First-principles data

With TASK, we obtain for an extra hydrogen atom in an interstitial position near the boundary between SiO2 (amorphous) and MoS2 (monolayer) (on the a-SiO2 side, 5.1 Å from interface 2, bonds: 1 O at charge +1, 1 Si at charge -1) (remark: one site in one model; one charge is only metastable; its depth differs with its charge; the same calculation in HSE06 missed its lab check) a trap energy above the valence band of 1L MoS2, +1/0 transition of 2.03 eV.
With DFT (PBEsol), we obtain for interstitial F at the 1/2⟨111⟩ 71° mixed dislocation in Ta (Im-3m) (b = 1/2⟨111⟩, ξ ∥ ⟨111⟩, (110) glide plane, defect repeated periodically every 8.5 Å along the line) a F nearest-neighbour distance at the dislocation core of 2.14 Å, a Löwdin Q(F), core site of -0.34 e, a distance of the lowest-energy site from the dislocation core centre of 2.0 Å and an excess Voronoi volume of its most stable site in the clean dislocation core of 6.5 %.
With r2SCAN ΔSCF on r2SCAN+rVV10 geometries, we obtain for a Si atom (in C3H9Si; bonded to 3 C, and to O of the surface) of reacted SiHMe3 (split into C3H9Si (on O) and H (on Ga)) on bare β-Ga2O3(010) (coverage 0.73 per nm²) (remark: not checked against measurements; the surface is metastable, as it has a lower form; other products may be lower) a core-level Si 2p3/2 binding-energy shift (relative to Si bonded to H and 3 C in gaseous SiHMe3) of 0.59 eV, an initial-state part of the Si 2p3/2 shift (relative to Si bonded to H and 3 C in gaseous SiHMe3) of 1.52 eV and a final-state (screening) part of the Si 2p3/2 shift (relative to Si bonded to H and 3 C in gaseous SiHMe3) of -0.93 eV.
Calculations on a surface O atom (bonded to 3 Zr, and to Zr of the adsorbate; 0.8 Å below the adsorbate-free surface's top heavy atom) beside the adsorbed product of the step O-Zr(C5H5)(NMe2)2* + O3 → O-Zr(C5H5)(NMe2)(NMeCH2-OOOH)* (earlier: ZrCp(NMe2)3 binds at O-H and loses NMe2 as HNMe2) on hydroxylated monoclinic ZrO2(-111), with 4.5 bridging OH per nm² (coverage 0.75 per nm²) with HSE06 ΔSCF on r2SCAN+rVV10 geometries (remark: its lab check passed, but had no case like this; the product may have lower forms) yield an EB(O 1s) (adsorbate-free surface E_vac = 0, calibrated to one experimental line) of 534.60 eV and an O 1s core-level shift with respect to the substrate line of -0.04 eV.
With LAK on r2SCAN geometries, we obtain for germanium (space group Fd-3m) substitutionally doped with vanadium to 6.8×10²⁰ atoms/cm³ (1.56 atomic percent) (periodic arrangement of neutral dopant atoms, undoped bulk r2SCAN cell dimensions, without spin-orbit coupling, E_CBM evaluated at L) (remark: not checked against measurements) a mean energy of the minority-spin V d level in the conduction band above the valence band edge of 1.98 eV, an onset of the minority-spin V d-derived conduction-band states above the VBM of 1.55 eV, a highest energy of the minority-spin V d-like states in the conduction band above the top of the valence band of 2.59 eV, an occupancy of the minority-spin V d resonance in the conduction band of 0.0 % and a fraction of the minority-spin V d conduction-band state localized on V of 30 %.
Calculations on Mn on Si's site in Si2N2O (Cmc21) (charge +1, spin 1, about C1 symmetry, nucleus: N with 1 Mn at 1.76 Å and 2 Si at 1.76 Å, 1.76 Å from the atom with the most spin, the lower in isotropic coupling's size of 2 such) with r2SCAN on HSE06 geometries (remark: in a test radical the isotropic part was over 25% off the all-electron value) yield an isotropic ¹⁴N hfcc of -0.78 MHz and a ¹⁴N dipolar HFCC A_dip (A∥ = A_iso + 2A_dip) of -1.99 MHz.
Calculations on a boron dopant on a beryllium site adjacent to a boron dopant on a beryllium site (B_{Be}–B_{Be}) in α-BeO (most stable geometry for each charge state) with DD-r2SCAN (remark: not checked against measurements) yield an Ω_rel for q = -1 with EF at the valence-band maximum of 8.1 Å^3, a charge-state -1 relaxation volume, Fermi level pinned to the conduction band edge of 0.0 Å^3, a strain derivative of the defect formation energy, dE_f/dε, for biaxial tension in the (001) plane, q = -1, EF at the VBM of -328 meV/%, a strain sensitivity of the defect formation energy under [100] uniaxial tensile stress, signed minimum over orientations (q = -1, Fermi level at VBM) of -170 meV/% and a formation energy change per unit tensile strain under [100] uniaxial stress, highest value over orientations, q = -1, EF at the valence band maximum of -39 meV/%.
With r2SCAN+rVV10 on r2SCAN geometries, we obtain for one impact of a neutral 15 eV Ar atom on clean Si0.5Ge0.5(100) with the p(2×2) buckled-dimer reconstruction (incident along the normal, aimed at a point 0.1 Å from the highest atom, which is Ge, on a line that passes 0.09 Å from Ge at the top and 1.84 Å from Ge 1.7 Å below the top, slab at 0 K, at the moment of the greatest force on the projectile) (remark: not checked against measurements; one trajectory, not a mean) a potential energy U, with U = 0 for the slab at rest and the projectile infinitely far away of 9.27 eV.